formula; symmetry; system; functional; remark; result
MgPd12Sc3; P4/mmm; neutral vacant Pd site (VPd) (site 4 of 5), supercell of 32 atoms; DFT-r2SCAN; -; density of states within about 0.4 eV of the Fermi level 0.666 states/eV per atom
thortveitite-type As2Mn2O7; -; -; DFT-PBEsol; not the ground state; net magnetic moment 0.9 μB per atom
ThCr2Si2-type Fe2Ge2Np; -; -; DFT (LDA); -; theoretical band gap 0.0 eV
Ba6Ge4InZn3; C2; -; PET-MAD-S 1.6 (machine-learned potential); -; formation energy -0.6 eV per atom